{"compound": "the reactant complex of the gas-phase oxidative addition W(CO)5 + HI → WHI(CO)5", "system": "singlet", "method": "r²SCAN-D4//ωB97X-D3(BJ)", "remark": "not checked against measurements", "relative enthalpy ΔH at 298 K (isolated reactants taken as zero) [kJ mol⁻¹]": -74.3}
{"compound": "product complex for SiCl3(CH2CH2CH3) + Si(NH2)3 → SiCl2(CH2CH2CH3) + SiCl(NH2)3 in the gas phase", "system": "doublet; second reactant: a molecular model of a K centre, which is a threefold Si with an unpaired electron; surface modeled: silicon nitride", "method": "r²SCAN-D4//ωB97X-D3(BJ)", "remark": "not checked against measurements", "relative enthalpy ΔH at 298 K (isolated reactants taken as zero) [kJ mol⁻¹]": -55.1}
{"compound": "the product complex of the gas-phase abstraction VCl4 + H → VCl3 + HCl", "system": "triplet", "method": "PBE0-D3(BJ)//ωB97X-D3(BJ)", "remark": "not checked against measurements", "relative enthalpy ΔH at 298 K (isolated reactants taken as zero) [kJ mol⁻¹]": -196.1}
{"compound": "the reactant complex of the gas-phase oxidative addition Rh(hfac)(CO) + NH3 → RhH(hfac)(NH2)(CO)", "system": "singlet; hfac: hexafluoroacetylacetonate", "method": "r²SCAN-D4//ωB97X-D3(BJ)", "remark": "not checked against measurements", "relative enthalpy ΔH at 298 K (isolated reactants taken as zero) [kJ mol⁻¹]": -187.8}
{"compound": "reactant complex of the gas-phase ligand exchange Rh(acac)(cod) + Al(CH3)3 → Rh(CH3)(cod) + Al(acac)(CH3)2", "system": "singlet; acac: acetylacetonate, cod: 1,5-cyclooctadiene", "method": "PW6B95-D3(BJ)//ωB97X-D3(BJ)", "remark": "not checked against measurements", "relative enthalpy ΔH at 298 K (isolated reactants taken as zero) [kJ mol⁻¹]": -70.2}
{"compound": "precursor complex in the gas-phase ligand metathesis of TaI5 with AlH3 giving TaHI4 and AlH2I", "system": "singlet spin state", "method": "ωB97M-V//ωB97X-D3(BJ)", "remark": "not checked against measurements", "relative enthalpy ΔH at 298 K (isolated reactants taken as zero) [kJ mol⁻¹]": -37.6}
{"compound": "reactant complex of the gas-phase reaction Hf(CH3O)3Cp + HOSiH2OSiH2OH → Hf(OSiH2OSiH2OH)(CH3O)2Cp + CH3OH", "system": "singlet; second reactant: a molecular model of a pair of neighbouring silanols; surface modeled: silica", "method": "PBE0-D3(BJ)//ωB97X-D3(BJ)", "remark": "not checked against measurements", "relative enthalpy ΔH at 298 K (isolated reactants taken as zero) [kJ mol⁻¹]": -70.8}
{"compound": "AlCl3···HN(CH3)2 reactant complex on the gas-phase protonolysis pathway to Al(N(CH3)2)Cl2 + HCl", "system": "singlet spin state", "method": "ωB97M-V//ωB97X-D3(BJ)", "remark": "not checked against measurements", "relative enthalpy ΔH at 298 K (isolated reactants taken as zero) [kJ mol⁻¹]": -181.6}